First-principles data

Formula	System	Method	Remark	Energy of mixing from Bi3SbSe6 and Bi3SbS6 as such sheets [meV/atom]
Bi6Sb2Se7S5	sheet	DFT-PBE	doubtful: it includes the strain energy of another functional's geometry	5.453